Calculated properties

| crystal | case | theory | remark | NQCC C_Q for Ga-71 [MHz] |
|---|---|---|---|---|
| InGaZnO4 in the amorphous phase | Ga atom (bonded to 4 O; 3.19 Å from the defect) at interstitial H (charge -1; as H on metal; nearest metals Zn at 1.7 Å, Ga at 1.7 Å, Zn at 2.7 Å, Ga at 3.2 Å and Ga at 3.2 Å) | LAK on r2SCAN geometries | such values missed their lab check; a learned potential made the glass; usually not the lowest form at this charge; the sign means little, as η is near 1 | 10.4 |